Computed values

[r2SCAN+rVV10] trigonal Te(10-10)/orthorhombic InVO4(010): work of separation = 0.461 J/m², shortest distance across = 2.97 Å, interface dipole = -1.19 eV
[r2SCAN+rVV10] Fm-3m Na2O(111) on R-3m Ba2NF(0001): work of separation = 0.517 J/m², shortest distance across = 2.44 Å, interface dipole = -0.842 eV
[r2SCAN+rVV10] hexagonal AlN(0001)A/trigonal SrMg2N2(0001): work of separation = 2.44 J/m², shortest distance across = 1.93 Å, interface dipole = 0.185 eV
[r2SCAN+rVV10] tetragonal CaMoO4(001)/tetragonal Cu2WS4(001): work of separation = 0.396 J/m², shortest distance across = 3.02 Å, interface dipole = 0.548 eV
[r2SCAN+rVV10] trigonal BaMg2Sb2(10-11)/trigonal BaMg2Bi2(10-11): work of separation = 0.959 J/m², shortest distance across = 2.89 Å, interface dipole = -0.0615 eV
[r2SCAN+rVV10] hexagonal YCu5(0001)/α-Mg3Sb2(10-11) (remark: this method failed a lab check: work of separation): work of separation = 1.65 J/m²
[r2SCAN+rVV10] trigonal CaI2(0001)/trigonal Pd3P2S8(0001): work of separation = 0.0730 J/m², shortest distance across = 3.53 Å, interface dipole = 0.00787 eV
[r2SCAN+rVV10] rock-salt LiF(100)/cubic Ge(100): work of separation = 0.329 J/m², shortest distance across = 2.67 Å, interface dipole = -1.17 eV
[r2SCAN+rVV10] P42/mnm SnO2(100) on Pnma Zr3N4(101): work of separation = 2.07 J/m², shortest distance across = 1.98 Å, interface dipole = 1.83 eV
[r2SCAN+rVV10] cubic ZnS(110)/fluorite CaF2(110): work of separation = 0.802 J/m², shortest distance across = 2.08 Å, interface dipole = 1.96 eV
[r2SCAN+rVV10] P42/mnm MgF2(100) on I4/mmm SnF4(001): work of separation = 0.629 J/m², shortest distance across = 1.91 Å, interface dipole = -1.53 eV
[r2SCAN+rVV10] rock-salt NaI(100)/enargite Cu3AsS4(110): work of separation = 0.200 J/m², shortest distance across = 2.81 Å, interface dipole = -0.307 eV